DFT results

| formula | space group | system | theory | remark | result |
|---|---|---|---|---|---|
| Nb2WMo4 intermetallic | Fmm2 | (100) surface, 6.3 Å thick film | PET-OMAD-S (machine-learned potential) | - | surface energy γ 3.39 J m⁻² |
| Ge1 Si1 W1 | P4mm | Ga at the Si position (next to 1 Ge, 4 Si and 5 W), on 1 of 16 sublattice sites | r2SCAN+D3(BJ)-ATM | - | DOS near EF (about ±0.4 eV) 0.181 states/eV per atom |
| TaCr2 intermetallic | Fd-3m | Mo at the Ta position, on 1 of 8 sublattice sites | DFT-HSE06 | - | DOS near EF (about ±0.4 eV) 0.680 states/eV per atom |
| Mg3Y3PdGa2 | P31m | neutral Y vacancy, 27-atom cell, from the pure elements | DFT-PBEsol | - | E_form 3.42 eV |
| Ta2W9Mo intermetallic | P-3m1 | (10-10) surface, 11.6 Å thick film | r2SCAN+D3(BJ)-ATM | - | DOS near EF (about ±0.2 eV) 0.523 states/eV per atom |
| ilmenite NiTiO3 | R-3 | Bi substituting for Ti, 7.14% Bi | DFT-HSE06 | not the ground state | calculated widest DOS gap near the Fermi level EF 1.759 eV; calculated energy gap between occupied and unoccupied states 1.185 eV; total spin moment ms of the cell 27 μB; maximum local spin moment 1.732 μB |
| Mo2 S1 Se2 Te1 | Cm | - | PET-OMat-S+D3(BJ) (machine-learned potential) | - | K0 53 GPa |
| Pt3Zn2 intermetallic | P4/mmm | (110) surface, 4.0 Å thick film | DFT-HSE06 | - | workfunction 5.17 eV |